Crystal, System, Functional, Remark, "Defect segregation energy, E_seg, from the WSi₂ bulk to the boundary (negative for attraction) [eV]"
diffusion of the pair of substitutional C and a vacancy on Si sites along the coincidence interface of tetragonal WSi2(110) with Ti-terminated TiN(111), "4:9 heterointerface supercell, azimuthal angle 0.2°, misfit strain of 1.2% and 0.4% accommodated in TiN", RPBE, the same calculation in r2SCAN missed its lab check; an idealized interface, -1.07
diffusion of the interstitial B along the (211) twin boundary in C11b WSi2, -, r²SCAN, not checked against measurements; some host atoms leave their sites in the lowest form, -1.71